| formula | symmetry | case | method | remark | result |
|---|---|---|---|---|---|
| Mg cluster of 2 atoms on the hydroxylated α-Al$_{2}$O$_{3}$(0001) surface, with 15.3 bridging OH per nm² | - | lowest flat-lying form | r2SCAN+rVV10 | the flat form isn't level | d$_{min}$(Mg-Mg) in the cluster 3.30 angstrom; d$_{min}$ to surface O 2.17 angstrom; Q$_{Bader}$ of the cluster 0.39 e; net spin magnetization of the cluster by Hirshfeld partitioning 0.0 Bohr magnetons; adhesion energy from a single-point free-cluster reference at the supported geometry (positive if bound) 0.85 eV |
| vacant O site near the boundary between non-crystalline HfO$_{2}$ and non-crystalline In$_{2}$O$_{3}$ | - | 0.6 Å into the amorphous In2O3 from interface 1 | HSE06 | one site in one model; one charge is only metastable; the glass itself may hold the carrier; includes a wider rearrangement of the stack; a lower structure may be missing; this method missed its lab check | Fermi level above the amorphous In$_{2}$O$_{3}$ VBM at which charge states +2 and 0 have equal formation energy 2.83 eV |
| amorphous 2:3:1 indium-gallium-zinc oxide | - | Ga atom (neighbours O at 1.84, 1.87, 1.88 and 1.88 Å; nearest metal Ga at 3.23 Å; 4.31 Å from the defect) at an O vacancy with one H 4.0 Å away (charge 0; as H on metal; the missing O was bonded to 2 In and 2 Ga; the metals nearest to the vacant site are In at 1.7 Å, Zn at 1.8 Å, Ga at 2.2 Å, Ga at 3.2 Å and Ga at 3.6 Å) | HSE06 on r2SCAN geometries | not checked against measurements; a learned potential made the glass; it may ionize in a larger cell; this method's Ga and In couplings were 30 to 70% too small in two measured radicals; the isotropic part lacks core polarization; this form is never the stable one in HSE06 | isotropic component of the ⁶⁹Ga hyperfine coupling tensor 97.0 MHz; smallest-magnitude principal component of the ⁶⁹Ga HFC tensor 94.0 MHz; principal ⁶⁹Ga hyperfine coupling constant of intermediate magnitude 94.0 MHz; principal ⁶⁹Ga hyperfine coupling constant of largest magnitude 103 MHz |
| silicon carbide (SiC) | P6$_{3}$mc, #186 | O_C at a 90° C-core Shockley partial on the (0001) basal plane, 4H polytype, Burgers vector 1/3⟨1-100⟩, line along ⟨11-20⟩, glide plane (0001), core structure: glide set, with the single-period reconstruction, one defect per 12.3 Å of line | dielectric-dependent r2SCAN hybrid on r2SCAN geometries | the same calculation in r2SCAN missed its lab check in Si; the clean core has a lower form, which was corrected for | binding energy to the dislocation (positive = attractive) for a mid-gap Fermi level, charge state 0 at the core and +2 in the bulk 3.33 eV |
| TiN(111), with a full layer of NH in the places of the next N | - | one impact of a neutral 25 eV Ar atom, incident along the normal, on a line that passes 1.44 Å from H 1.0 Å above the top and 1.54 Å from H 1.0 Å above the top, slab at 0 K, depths below the host's highest atom, negative above it | r2SCAN molecular dynamics | one trajectory, not a mean | net potential-energy increase ΔE$_{p}$ after 65.3 fs 18.49 eV; net potential-energy increase ΔE$_{p}$ after 107.3 fs 14.41 eV; net potential-energy increase ΔE$_{p}$ after 123.8 fs 10.20 eV; net potential-energy increase ΔE$_{p}$ after 138.8 fs 7.77 eV; net potential-energy increase ΔE$_{p}$ after 168.3 fs 8.48 eV; net potential-energy increase ΔE$_{p}$ after 208.8 fs 9.86 eV |
| Si(OEt)4 adsorbed on hydroxylated β-Ga2O3(010), with 5.8 terminal OH and 5.8 bridging OH per nm² | - | coverage 0.73 per nm², intact | r2SCAN+rVV10 | - | min. d(O–Ga), adsorbate O to surface Ga 2.57 angstrom; O-H(surf)···O hydrogen bond length (shortest, H···O) 1.98 angstrom; largest Δr(C–O) upon adsorption 0.034 angstrom; largest Δr(Si–O) upon adsorption 0.025 angstrom |
| dissociation of adsorbed Ir(CH$_{2}$CHCH$_{2}$)(CO)$_{3}$ into adsorbed Ir(CH$_{2}$CHCH)(CO)$_{3}$ and H on O-precovered Ir(211) (7.7 O atoms per nm²) | - | 1.82 nm² cell | r2SCAN+rVV10//rev-vdW-DF2 | the same calculation in rev-vdW-DF2 missed its lab check on clean surfaces' barriers; a lower path, on which other bonds change too, may exist; the path may rise further; only an estimate, as no saddle converged | E$_{TS}$ relative to the gas-phase reactant -2.24 eV |
| a-InGaZnO$_{4}$ (cooling rate 3 K/ps) | - | In atom (bonded to 5 O; to 6 O without the defect; 1.93 Å from the defect) at an O vacancy (charge 0; the missing O was bonded to 1 In, 1 Ga and 1 Zn; nearest metals Ga at 1.6 Å, Zn at 1.6 Å, In at 1.9 Å, Ga at 3.5 Å and Ga at 3.6 Å) | r2SCAN | such values missed their lab check, which had only other elements; a learned potential made the glass | ¹¹⁵In quadrupolar coupling constant C_Q -94 MHz; asymmetry parameter η of the electric field gradient tensor 0.39 |
| molybdenum (Mo) | Im-3m, #229 | (100) cleavage through a layer of substitutional Ta on Mo sites, 2.52 Ta per nm² or 1 per 4 primitive cells of the plane, neutral cell, cut between atomic planes 1.58 Å apart | r2SCAN | may be of another magnetic state; r2SCAN probably overstates the clean faces' magnetism | decohesion energy without relaxation at a separation of 0.25 Å beyond the equilibrium interplanar spacing 0.438 J/m2; decohesion energy without relaxation at a separation of 0.45 Å beyond the equilibrium interplanar spacing 1.185 J/m2; decohesion energy without relaxation at a separation of 0.61 Å beyond the equilibrium interplanar spacing 1.870 J/m2; decohesion energy without relaxation at a separation of 0.65 Å beyond the equilibrium interplanar spacing 2.043 J/m2; decohesion energy without relaxation at a separation of 0.9 Å beyond the equilibrium interplanar spacing 3.099 J/m2; decohesion energy without relaxation at a separation of 1.4 Å beyond the equilibrium interplanar spacing 4.830 J/m2 |
| monoclinic HfO2 | P21/c | Si on Hf's site next to Si on Hf's site, net spin 0 μB at charge -2 and 1 μB at charge -3, in a metastable form at charge -2 | DD-r2SCAN | a lower electronic state was found; one charge is never the lowest (negative U); the pair isn't bound at some charges; one vibration describes it poorly; such values missed their lab check | Huang–Rhys S of the final charge state -2 after a vertical transition at the geometry of charge state -3 52; effective phonon frequency ħΩ for charge state -2 in the -2/-3 configuration coordinate diagram 43 meV; effective phonon frequency ħΩ for charge state -3 in the -2/-3 configuration coordinate diagram 32 meV |
| Zn-substituted GaAlAs$_{2}$ (P-4m2, 6.25% of Al atoms replaced, dopant density 6.8×10²⁰ cm⁻³) | - | ordered alloy, periodic array of neutral dopants, at the undoped r2SCAN lattice, no spin-orbit coupling | r2SCAN | the same calculation in HSE06 missed its lab check | increase in the optical gap ΔE$_{g}$,opt 0.200 eV; optical effective mass of the valence-band holes 0.489 m_e; ω$_{p}$ (unscreened) 1.39 eV |
| β-phase Si$_{3}$N$_{4}$(0001), clean and reconstructed | - | recoil ejection of Si from the surface, kick along the outward normal to the Si atom, which has 3 Si-N bonds to the surface and lies 0.66 Å below the highest atom, 1.50 nm² cell at 0 K, one trajectory after a recoil of 17.81 eV, the departing fragment being the kicked atoms with any ligands that hung on them, less any that have broken away | r2SCAN molecular dynamics | - | surface-ward force on the departing fragment at 4.96 fs 5.35 eV/Å; surface-ward force on the departing fragment at 10.27 fs 3.15 eV/Å; surface-ward force on the departing fragment at 14.92 fs 3.60 eV/Å; surface-ward force on the departing fragment at 20.92 fs 5.38 eV/Å; surface-ward force on the departing fragment at 27.77 fs 5.35 eV/Å; surface-ward force on the departing fragment at 34.46 fs 4.44 eV/Å |
| Ru(0001) with one hcp-bound O atom per four top-layer Ru atoms (2×2 periodicity) | - | C atom (bonded to H and 2 C) of intact adsorbed 2,2,6,6-tetramethyl-3,5-heptanedione (enol), coverage 0.57 per nm² | PBEsol ΔSCF on r2SCAN+rVV10 geometries | not checked against measurements | core-level C 1s binding-energy shift (relative to C bonded to H and 2 C in gaseous Hthd, after adding the adsorbate-free surface's work function) -0.39 eV |
| GaSb | F-43m | in tension along [210], other stresses relaxed | r2SCAN | - | separation of the gallium–antimony neighbours most extended by the load at 27.5% applied tensile strain 2.932 angstrom |
| C-type yttrium oxide | - | substitutional zirconium impurity at the yttrium site neighboring an yttrium vacancy defect, charge -1, spin 1/2, on the Y site with 6 O at a mean 2.28 Å and the Y site with 6 O at a mean 2.28 Å, about C1 symmetry | HSE06 | this charge is never the stable one | spin population summed over all O atoms 1.02 electrons; spin population summed over all Y atoms -0.02 electrons; spin population summed over all Zr atoms 0.00 electrons |
| transition state for gas-phase ligand exchange between HfH(CH$_{3}$O)$_{3}$ and AlH$_{3}$ to give HfH$_{2}$(CH$_{3}$O)$_{2}$ and AlH$_{2}$(CH$_{3}$O) | - | singlet path | ωB97X-D3(BJ) | - | Al···O separation in the nascent bond 2.27 angstrom; Mayer bond order between the bond-forming Al and O atoms 0.26 |